First-principles data

Formula  Symmetry  Theory  Wavenumber of the most intense infrared band [cm⁻¹]  Maximum IR mode intensity [km/mol]  Combined IR intensity of all vibrational modes [km/mol]  max. polar LO freq. [cm⁻¹]
Al4CdO7  C2/c, No. 15  r2SCAN  759  1257  7801  988
Ag2Sr2TeSF2  P4mm, No. 99  r2SCAN  220  539  2174  359
Cu3CaO4  Cmmm, No. 65  r2SCAN and HSE06  560  1608  4545  702
MoTeO6  R-3  r2SCAN  674  5597  17511  896
Th2S3-type Ti2O3  -  r2SCAN+U and HSE06  428  1589  5074  694
TaAgF6  P-31c, No. 163  r2SCAN  571  631  2206  660
Hf7Sr2O16  R-3, No. 148  r2SCAN  301  6258  24780  729
chalcopyrite CuBS2  -  r2SCAN  654  649  1324  683
BaCuTe2O7  Ama2  r2SCAN and HSE06  401  1056  7750  787
Sr3HfTi2O9  P-3m1  r2SCAN  62  7123  26073  823
TiRh2CoO6  R3, No. 146  r2SCAN+U and HSE06  525  1556  7666  697
hexagonal NiTlF3  -  r2SCAN+U and HSE06  406  322  1209  479
MoW7Se16  P-6m2, No. 187  r2SCAN+rVV10 and r2SCAN  248  107  323  334
AuRbBr3  C2/m, No. 12  r2SCAN+rVV10 and r2SCAN  237  32.6  237  243
Ni(C2H8N2)(C2O4)  C2/m, No. 12  r2SCAN+rVV10 and HSE06  1643  1890  5413  3482
CdP2  I4_122, No. 98  r2SCAN  156  142  427  433
USb2O6  C2/m, No. 12  r2SCAN+rVV10 and r2SCAN  238  2155  9156  901
γ-TeO2  -  r2SCAN  615  491  3106  818
Li3SbS3  Pna21  r2SCAN  293  485  2978  446
Bi6GeTe10  R-3m, No. 166  r2SCAN+rVV10 and r2SCAN  31  5559  10350  152
TiMn3O8  P6_3mc, No. 186  r2SCAN+U and HSE06  405  4057  15607  796
Mo2AlTlO8  P-3m1, No. 164  r2SCAN  870  4622  9591  1004
LuTlSe2  R-3m, No. 166  r2SCAN+rVV10 and r2SCAN  128  615  957  201
WRb2Se4  Pnma, No. 62  r2SCAN+rVV10 and r2SCAN  314  164  613  330